Simulation summary

Crystal	System	Method	Remark	⁴⁵Sc principal hyperfine coupling constant (smallest in magnitude) [MHz]	Middle-magnitude principal ⁴⁵Sc HFCC [MHz]	Largest-magnitude principal value of the ⁴⁵Sc hyperfine tensor [MHz]	Core-polarization contribution to the ⁴⁵Sc isotropic hyperfine coupling constant [MHz]
rutile tin dioxide	Sc on the Sn site (Sc_Sn), charge 0, spin 1/2, about Cs symmetry, nucleus: Sc with 6 O at 2.02 to 2.26 Å, part of the defect, 2.26 Å from the atom with the most spin	hybrid DFT (HSE06)	transition-metal guests' couplings missed their lab check	-10.1	-10.7	-11.1	1.15